Calculated properties

* Sn2GeSiO8 (I-4): DFT-PBEsol (remark: doubtful) hole mass (harmonic mean over directions) 9.033 m_e
* Hf1 O8 Zr3 (P-4m2): PW91 (remark: doubtful) hole mass (harmonic mean over directions) 1.248 m_e
* Au3TaS2Te2 (Cmm2), -2.4% biaxial strain in the (010) plane: DFT (LDA) hole mass (harmonic mean over directions) 0.250 m_e, energy relative to the unstrained cell 9.366 meV/atom, mean in-plane stress, positive in tension -2.446 GPa
* Ga4TeSeS2 (P3m1): PBE+D3(BJ) hole mass (harmonic mean over directions) 0.243 m_e